DFT results

O3-LiCoO2 (+1.5% (0001) biaxial strain, out-of-plane dimension fixed) was studied in PET-OMAD-S (machine-learned potential), where its strain energy equals 5.199 meV atom⁻¹ and its average of the two in-plane principal stresses (tension taken as positive) equals 6.821 GPa.
rocksalt SrTe (biaxial ε_∥ = -0.8%, (001) plane) was studied in PET-OMat-S (machine-learned potential), where its strain energy equals 1.316 meV atom⁻¹ and its average of the two in-plane principal stresses (tension taken as positive) equals -0.703 GPa.
Within PET-MAD-S 1.6+D3(BJ) (machine-learned potential), ScAlN2 (space group P-4m2) (biaxial ε_∥ = -0.8%, (001) plane) is found to have a strain energy of 0.941 meV atom⁻¹ and an average of the two in-plane principal stresses (tension taken as positive) of -1.564 GPa.
Within Vashishta (force field), zinc-blende InP (space group F-43m) (+1.5% biaxial strain in the (001) plane, other dimensions held) is found to have a strain energy of 5.406 meV atom⁻¹ and an average of the two in-plane principal stresses (tension taken as positive) of 2.200 GPa.